DFT results

Compound & Symmetry & System & Method & Remark & Result \\
\hline
tetragonal IrAl$_5$ & I4/mcm, #140 & neutral iridium vacancy ($\mathrm{V_{Ir}}$), 48-site supercell, μ_Al at the Al-rich limit & hybrid DFT (HSE06) & doubtful: it includes the strain energy of another functional's geometry & formation energy 1.6 eV \\
ScTi2Co3 & P4/mmm & neutral Sc vacancy, 24-atom cell & PBEsol+DMFT & - & largest paramagnetic-state d-shell local moment at long times 0.408 μ_B; largest equal-time local magnetic moment of any d shell 1.619 μ_B \\
tetragonal MgScIr$_4$Ga$_2$ & P4/mmm, #123 & neutral gallium-on-magnesium antisite ($\mathrm{Ga_{Mg}}$), relative to the pure elements, supercell of 32 atoms & DFT (PBEsol) & - & formation energy -0.4 eV \\
Sr2ZnNAs & P21/m & (010) surface, 4.0 Å film & N12-SX & - & computed min. direct gap 1.472 eV \\
Sc2Ni6Si & P-3m1 & (0001) surface, 21.2 Å film & DFT (r2SCAN) & - & average nearest-neighbor distance ⟨d$_{NN}$⟩ 2.349 angstrom; film thickness (nucleus to nucleus) 19.28 angstrom; minimum nearest-neighbour distance 2.245 angstrom \\
monoclinic Zr$_3$Pd$_3$NiAs$_4$ & Pm, #6 & neutral palladium vacancy ($\mathrm{V_{Pd}}$) (next to 4 As), relative to the pure elements, supercell of 33 atoms & DFT (r2SCAN) & - & formation energy 0.9 eV \\
LaNiAl & P21/c & Sn substituting for Al, 1 in 8 & DFT (r2SCAN) & - & substitutional energy -0.4 eV \\
tetragonal RbNaCd$_2$Bi$_2$ & P4mm, #99 & - & DFT (PBEsol) & - & bulk modulus K 17 GPa \\
tetragonal Cs$_3$Au$_2$Br & P4/mmm, #123 & (101) facet, 8.0 Å slab & hybrid DFT (HSE06) & - & average nearest-neighbor distance ⟨d$_{NN}$⟩ 3.305 angstrom; film thickness (nucleus to nucleus) 5.827 angstrom; minimum nearest-neighbour distance 3.129 angstrom \\
monoclinic Ta$_7$NbN$_8$ & C2, #5 & nitrogen-site carbon ($\mathrm{C_{N}}$) (site 4 of 4), 1 out of 24 & hybrid DFT (HSE06) & - & substitutional energy 1.6 eV \\
orthorhombic ZrRh$_8$Sb$_2$ & Immm, #71 & (001) facet, 6.1 Å slab & HSEsol & doubtful: it includes the strain energy of another functional's geometry & surface energy σ 2.1 J m-2 \\
rhombohedral Ir$_4$Rh & R$\bar{3}$m, #166 & (10$\bar{1}$1) facet, 4.7 Å slab & DFT (PBEsol) & - & density of states within about 0.2 eV of the Fermi energy 1.480 states/eV per atom \\
monoclinic Ge$_{11}$Si & C2, #5 & - & hybrid DFT (HSE06) & - & computed width of the largest electronic gap close to E$_F$ 0.825 eV; computed energy gap between occupied and unoccupied states 0.825 eV \\
monoclinic AgMnO$_2$ & C2/m, #12 & (010) facet, 8.6 Å slab & TM & not the ground state & conduction band minimum below the vacuum level 3.7 eV \\
cubic Ta$_2$WMo & F$\bar{4}$3m, #216 & neutral tungsten vacancy ($\mathrm{V_{W}}$), periodic cell with 32 atoms & HSEsol & - & density of states within about 0.4 eV of the Fermi energy 0.683 states/eV per atom \\
rhombohedral Zr$_6$CO & R32, #155 & - & DFT (r2SCAN) & - & cell parameter a 5.694 angstrom; lattice constant c 31.76 angstrom \\
Ti3Ru & Cmcm & (010) surface, 13.3 Å film & DFT (r2SCAN) & - & average nearest-neighbor distance ⟨d$_{NN}$⟩ 2.612 angstrom; film thickness (nucleus to nucleus) 11.01 angstrom; minimum nearest-neighbour distance 2.554 angstrom \\
VPd$_3$ & - & (111) surface slab, roughly 11 Å in thickness, outermost Pd sites occupied by Pt & hybrid DFT (HSE06) & - & magnetization M 0.5 μB per atom \\
monoclinic Ba$_4$GeBr$_4$ & C2/m, #12 & neutral barium vacancy ($\mathrm{V_{Ba}}$) (next to 4 Br and 2 Ge), relative to the pure elements, supercell of 27 atoms & DFT (PBEsol) & - & formation energy 2.7 eV \\
tetragonal In$_2$SbTe & P4/mmm, #123 & (110) facet, 12.2 Å slab & DFT (r2SCAN) & - & workfunction 4.4 eV \\
tetragonal Y$_2$AuZn$_3$Ga$_4$ & P$\bar{4}$m2, #115 & - & HISS & - & density of states within about 0.4 eV of the Fermi energy 0.260 states/eV per atom \\
hexagonal TiNi$_2$Al & P6$_3$/mmc, #194 & neutral nickel-on-titanium antisite ($\mathrm{Ni_{Ti}}$), periodic cell with 32 atoms & DFT (r2SCAN) & - & density of states within about 0.4 eV of the Fermi energy 0.636 states/eV per atom \\
monoclinic LaY$_2$Fe$_4$Ni$_5$ & C2, #5 & - & BEEF-vdW & doubtful: it includes the strain energy of another functional's geometry & formation enthalpy -0.2 eV/atom \\
hexagonal BaAgBi & P$\bar{6}$m2, #187 & (11$\bar{2}$0) facet, 4.9 Å slab & hybrid DFT (HSE06) & - & computed min. direct gap 0.656 eV \\